We ran AM05 on Ca3 Mg1 O1 (space group No. 221) (remark: without LO-TO splitting) and found that its highest-frequency Γ mode without LO–TO splitting is 258 cm-1.

We ran DFT-PBEsol on Pb5 Se6 Zn1 (space group No. 12) (on the lattice of CdPb5Se6) (remark: without LO-TO splitting) and found that its highest-frequency Γ mode without LO–TO splitting is 151 cm-1.

When Nb1 Ta1 V1 (space group No. 74) is calculated with SevenNet-l3i5 (machine-learned potential) (remark: without LO-TO splitting), the highest-frequency Γ mode without LO–TO splitting is 282 cm-1.

We ran DFT-r2SCAN on Cr1 N1 Ta1 (space group No. 129) (on the lattice of ZrCrN) (remark: without LO-TO splitting) and found that its highest-frequency Γ mode without LO–TO splitting is 546 cm-1.

When Br5 H2 Sc1 (space group No. 1) is calculated with HSE06+D3(BJ) (remark: without LO-TO splitting), the highest-frequency Γ mode without LO–TO splitting is 1746 cm-1.

We ran PET-OMat-S (machine-learned potential) on SnGeSi2O8 (space group Immm) (remark: without LO-TO splitting) and found that its highest-frequency Γ mode without LO–TO splitting is 849 cm-1.

We ran PET-OMat-S (machine-learned potential) on La1 Mg1 Ni2 P2 (space group No. 164) (remark: without LO-TO splitting) and found that its highest-frequency Γ mode without LO–TO splitting is 311 cm-1.

We ran DFT-PBEsol on Co4 Sn1 Zr1 (space group No. 216) (remark: without LO-TO splitting) and found that its highest-frequency Γ mode without LO–TO splitting is 334 cm-1.

We ran SevenNet-0 (machine-learned potential) on VFeCoGa (space group F-43m) (+1.6% biaxial strain in the (001) plane, other dimensions held) (remark: without LO-TO splitting) and found that its highest-frequency Γ mode without LO–TO splitting is 189 cm-1.

When Cd1 Cs2 S2 (space group No. 72) is calculated with DFT-PBEsol (remark: without LO-TO splitting), the highest-frequency Γ mode without LO–TO splitting is 268 cm-1.

When As1 In6 P2 Sb3 (space group No. 12) is calculated with DFT-r2SCAN (remark: without LO-TO splitting), the highest-frequency Γ mode without LO–TO splitting is 225 cm-1.

We ran DFT-PBEsol on Mg4SnGeO8 (space group F-43m) (remark: without LO-TO splitting) and found that its highest-frequency Γ mode without LO–TO splitting is 749 cm-1.